Simulation summary

Q: What does vdW-DF-C09 give for strontium chloride (space group Pnnm) (cell parameters taken from CaCl2)?
A: The calculated smallest direct gap is 5.473 eV.
Measurements on unstrained SrCl2 (Fm-3m) find a band gap of 7.5 eV.

Task: estimate the HSE06@PBE result for H2HgSnO4 (space group Pmc21).
Answer: calculated smallest direct gap 1.726 eV